According to rMS-RPBEl, V$_{2}$PdCu (space group P4/mmm, no. 123) has a density of states within about 0.4 eV of the Fermi level of 0.952 states/eV per atom.
At the HISS level, the (110) surface of Ni5In3Sn2 (space group Cmcm) (7.9 Å film) shows a work function of 4.4 eV.
At the DFT-PBEsol level, a (110) slab of YScPd$_{2}$ (space group Fm$\bar{3}$m, no. 225) (9.5 Å thick film) shows a work function of 3.3 eV.
At the DFT-HSE06 level, the (110) surface of Pd3AuZn4 (space group P4/mmm) (4.1 Å film) (remark: doubtful) shows a density of states within about 0.2 eV of the Fermi level of 0.245 states/eV per atom.
According to DFT-r2SCAN, Pd2PtB2 (space group C2) has a density of 11.74 g/cm³, a mean distance to the nearest neighbour of 2.142 Å, a lattice constant a of 9.081 Å, a lattice constant b of 5.744 Å, a lattice constant c of 5.402 Å and a β of the conventional cell of 120.4 °.
According to r2SCAN+D3(BJ)-ATM, a sheet of V2CdBr6 (space group C2/m) (1 layer) (remark: not the ground state) has a magnetic moment of 0.7 μB per atom.
At the DFT-r2SCAN level, the (11-20) surface of MgCdSTe (space group R3m) (4.3 Å film) shows an electron affinity of 3.2 eV.
At the DFT-HSE06 level, In-site Ru (RuIn) (site 1 of 4) in In$_{8}$P$_{7}$As (space group Pmmm, no. 47) (substituted fraction x = 1/16) shows a density of states within about 0.4 eV of the Fermi level of 0.290 states/eV per atom.